DFT results

1. bare Cu(100) substrate, ordered monolayer of the thiol C6H6S (R-SH → RS* + ½ H2, R = phenyl), 4.51 molecules per nm², 2 per cell: BEEF-vdW on rev-vdW-DF2 geometries (remark: not checked against measurements) WF of the uncoated surface 4.73 eV
2. bare Co(0001) substrate, ordered monolayer of the phosphonic acid C12H27O3P (R-PO(OH)2 → RPO3* + H2, R = dodecyl), 3.81 molecules per nm², 1 per cell: optB88-vdW on rev-vdW-DF2 geometries (remark: not checked against measurements; noisy by about 0.05 eV) WF of the uncoated surface 5.23 eV
3. bare W(110) substrate, ordered monolayer of the carboxylic acid C12H24O2 (R-COOH → RCOO* + ½ H2, R = undecyl), 4.72 molecules per nm², 1 per cell: optB88-vdW on rev-vdW-DF2 geometries (remark: not checked against measurements; noisy by about 0.05 eV) WF of the uncoated surface 5.07 eV
4. bare Ir(111) substrate, ordered monolayer of the thiol C12H26S (R-SH → RS* + ½ H2, R = dodecyl), 5.24 molecules per nm², 1 per cell: rev-vdW-DF2 (remark: not checked against measurements) WF of the uncoated surface 5.79 eV
5. bare Mo(110) substrate, ordered monolayer of the carboxylic acid C9H18O2 (R-COOH → RCOO* + ½ H2, R = octyl), 4.77 molecules per nm², 1 per cell: optB88-vdW on rev-vdW-DF2 geometries (remark: not checked against measurements; noisy by about 0.05 eV) WF of the uncoated surface 4.84 eV
6. bare Au(111) substrate, ordered monolayer of the thiol C4H10S (R-SH → RS* + ½ H2, R = butyl), 5.49 molecules per nm², 2 per cell: rev-vdW-DF2 (remark: not checked against measurements; without the herringbone reconstruction) WF of the uncoated surface 5.48 eV
7. bare Ru(0001) substrate, ordered monolayer of the sulfonic acid C18H38O3S (R-SO3H → RSO3* + ½ H2, R = octadecyl), 3.97 molecules per nm², 1 per cell: optB88-vdW on rev-vdW-DF2 geometries (remark: not checked against measurements; noisy by about 0.05 eV) WF of the uncoated surface 5.32 eV
8. bare TiN(100), ordered monolayer of the thiol C2H6S (R-SH → RS* + ½ H2, R = ethyl), 3.2 molecules per nm², 2 per cell: optB88-vdW on rev-vdW-DF2 geometries (remark: not checked against measurements; noisy by about 0.05 eV) WF of the uncoated surface 3.19 eV
9. bare Rh(111) substrate, ordered monolayer of the thiol C18H38S (R-SH → RS* + ½ H2, R = octadecyl), 4.6 molecules per nm², 2 per cell: optB88-vdW on rev-vdW-DF2 geometries (remark: not checked against measurements; noisy by about 0.05 eV) WF of the uncoated surface 5.46 eV
10. bare Ta(110) substrate, ordered monolayer of the phosphonic acid C8H19O3P (R-PO(OH)2 → RPO3H* + ½ H2, R = octyl), 3.72 molecules per nm², 2 per cell: optB88-vdW on rev-vdW-DF2 geometries (remark: not checked against measurements; noisy by about 0.05 eV) WF of the uncoated surface 4.98 eV
11. bare Ag(111) substrate, ordered monolayer of the thiol C12H26S (R-SH → RS* + ½ H2, R = dodecyl), 4.63 molecules per nm², 1 per cell: rev-vdW-DF2 (remark: not checked against measurements) WF of the uncoated surface 4.77 eV